{"compound": "Cs₂Be₂PAs", "space_group": "P6̄m2", "method": "HSE", "computed min. direct gap [eV]": 1.405}
{"compound": "Al₅PAs₂Sb₂", "space_group": "Imm2", "method": "GGA-PBEsol", "hole conductivity effective mass (directional harmonic mean) [m0]": 0.346, "Voigt–Reuss–Hill shear modulus [GPa]": 35.63, "E_VRH [GPa]": 90.58, "Hill-averaged Poisson ratio": 0.271, "calculated Vickers hardness (empirical relation) [GPa]": 5.380}
{"compound": "V₂IrC", "space_group": "R3m", "method": "r²SCAN", "ρ(300 K) [μΩ-cm]": 20}
{"compound": "La₂AsSe", "space_group": "P4/mmm", "method": "PET-OMat-S (machine-learned potential)", "volume [Å^3/atom]": 29}
{"compound": "Cs₂P₂SO₅", "space_group": "Imm2", "method": "HSE", "remark": "doubtful: the cell and its end members may not have kept one structure", "mixing enthalpy with respect to Immm CsPS₃ and Immm CsPO₃ [meV atom⁻¹]": 41.17}
{"compound": "ZnSiN₂", "space_group": "R3̄m", "method": "HSE", "computed band-gap energy [eV]": 3.7}
{"compound": "BaCu₂GeS₄", "space_group": "P3₁21", "system": "at 1 GPa", "method": "r²SCAN", "remark": "without LO-TO splitting", "ω_max(Γ) [cm^-1]": 396}
{"compound": "WSbO₄", "space_group": "Pnc2", "method": "HSE", "computed band-gap energy [eV]": 0.0}